Computed values

1. C$_{21}$H$_{36}$O$_{8}$ in P1: r²SCAN+rVV10 electron effective mass along a direction 3° from [100] 3.4 mₑ
2. ThCuKSeS$_{2}$ in Cmcm: r²SCAN+rVV10 electron m* (∥ a) 0.81 mₑ, effective electron mass in the b direction 1.4 mₑ, conduction-band effective mass along c 1.9 mₑ
3. ZnPuO$_{4}$ (zinc plutonium oxide) in Pnc2: r2SCAN meta-GGA effective electron mass in the b direction 2.8 mₑ, electron m* (∥ a) 5.6 mₑ, conduction-band effective mass along c 6.1 mₑ
4. C$_{6}$H$_{4}$PbS$_{2}$ in P2$_{1}$/c: r²SCAN+rVV10 effective electron mass in the b direction 0.38 mₑ, electron effective mass m* along a direction tilted 5° from the reciprocal axis a* 0.53 mₑ, electron mass 5° off the c-axis 6.9 mₑ
5. LaVO$_{2}$(IO$_{3}$)$_{4}$·H$_{2}$O in P2$_{1}$: r2SCAN meta-GGA effective electron mass in the b direction 7.4 mₑ, effective electron mass at 10° to the [101] direction 19 mₑ
6. BiBO3 in R-3c: r2SCAN meta-GGA electron mass m* in the basal (ab) plane 0.79 mₑ, conduction-band effective mass along c 1.1 mₑ
7. K$_{2}$Rb$_{2}$SI$_{2}$ in I4/mmm: r²SCAN+rVV10 electron mass m* in the basal (ab) plane 0.39 mₑ, conduction-band effective mass along c 0.44 mₑ
8. Cs$_{2}$K$_{4}$Fe$_{2}$O$_{5}$ (cesium potassium iron oxide) in C2/m: r²SCAN+U effective electron mass in the b direction 0.48 mₑ, effective electron mass at 4° to the [101] direction 0.52 mₑ, effective electron mass at 5° to the [10−1] direction 0.74 mₑ
9. Tl$_{3}$DyAc$_{2}$Te$_{6}$ (thallium dysprosium actinium telluride) in C2/m: r²SCAN+rVV10 electron effective mass along a direction 3° from [100] 0.39 mₑ, effective electron mass in the b direction 0.89 mₑ, electron effective mass in a direction tilted 3 degrees from the perpendicular to the ab plane 1.3 mₑ
10. C$_{9}$H$_{20}$N$_{2}$O$_{4}$ in Cmc2$_{1}$: r²SCAN+rVV10 conduction-band effective mass along c 9.1 mₑ, effective electron mass in the b direction 16 mₑ, electron m* (∥ a) 29 mₑ
11. Cs$_{2}$AgHgF$_{6}$ (cesium silver mercury fluoride) in I4/mmm: r2SCAN meta-GGA electron mass m* in the basal (ab) plane 3.2 mₑ, conduction-band effective mass along c 5.8 mₑ
12. Na$_{3}$Sm$_{2}$YS$_{6}$ (sodium samarium yttrium sulfide) in C2/m: r2SCAN meta-GGA electron m* (∥ a) 0.50 mₑ, effective electron mass in the b direction 0.50 mₑ, m$_{e}$* (⊥ ab) 0.71 mₑ
13. TiO$_{2}$ (titanium oxide) in I4/mmm: r2SCAN meta-GGA electron mass m* in the basal (ab) plane 1.0 mₑ, conduction-band effective mass along c 0.42 mₑ; vs observed: TiO2 (anatase, I41/amd): electron mass 1 m_e (approximate)
14. Cu$_{2}$CoF$_{9}$ (copper cobalt fluoride) in C2/m: r²SCAN+U electron m* (∥ a) 1.2 mₑ, effective electron mass in the b direction 1.4 mₑ, conduction-band effective mass along c 20 mₑ
15. Tl$_{2}$HgNpBr$_{6}$ (thallium mercury neptunium bromide) in R3: r²SCAN+rVV10 electron mass m* in the basal (ab) plane 22 mₑ
16. BaRuO5 in R-3c: r2SCAN meta-GGA electron mass m* in the basal (ab) plane 7.3 mₑ, conduction-band effective mass along c 4.4 mₑ
17. Mn$_{2}$GeS$_{4}$ in Pnma: r2SCAN meta-GGA effective electron mass in the b direction 0.90 mₑ, conduction-band effective mass along c 1.5 mₑ, electron m* (∥ a) 4.5 mₑ
18. K$_{3}$Sc$_{2}$InO$_{6}$ (potassium scandium indium oxide) in C2/m: r2SCAN meta-GGA electron effective mass along a direction 2° from [100] 0.46 mₑ, effective electron mass in the b direction 0.47 mₑ, electron effective mass in a direction tilted 2 degrees from the perpendicular to the ab plane 0.65 mₑ
19. GdRbTe$_{2}$O$_{8}$ in C2/c: r2SCAN meta-GGA electron effective mass in a direction tilted 2 degrees from the perpendicular to the ab plane 0.43 mₑ, electron effective mass along a direction 2° from [100] 0.59 mₑ, effective electron mass in the b direction 0.63 mₑ
20. C$_{10}$H$_{10}$FN$_{2}$O$_{2}$V in C2/c: r²SCAN+rVV10 effective electron mass at 22° to the [10−1] direction 22 mₑ, effective electron mass at 2° to the [101] direction 40 mₑ, effective electron mass in the b direction 48 mₑ
21. Rh$_{2}$SeSBr$_{2}$ in Cm: r²SCAN+rVV10 conduction-band effective mass along c 0.24 mₑ, effective electron mass in the b direction 0.83 mₑ, electron effective mass perpendicular to the bc plane 1.4 mₑ
22. BiSbTe$_{3}$ in P2/m: r²SCAN+rVV10 effective electron mass in the b direction 0.13 mₑ, electron effective mass along a direction 4° from [100] 0.14 mₑ, electron effective mass in a direction tilted 4 degrees from the perpendicular to the ab plane 0.49 mₑ
23. NdO$_{2}$H$_{2}$Cl in P2$_{1}$/m: r2SCAN meta-GGA effective electron mass at 2° to the [101] direction 0.67 mₑ, effective electron mass in the b direction 1.1 mₑ, effective electron mass at 8° to the [10−1] direction 1.4 mₑ
24. Cs4Zn2PbGe in Amm2: r2SCAN meta-GGA conduction-band effective mass along c 0.34 mₑ, effective electron mass in the b direction 0.36 mₑ, electron m* (∥ a) 0.38 mₑ